DFT results

Within PBE, a neutral missing C atom (VC) in cubic Si<sub>4</sub>GeC<sub>3</sub> in P-43m (32-atom cell) is found to have an avg. 1NN radial relaxation around the defect (+ outward, − inward) of 0.084 Å and a maximum host-atom displacement Δr<sub>max</sub> of 0.424 Å.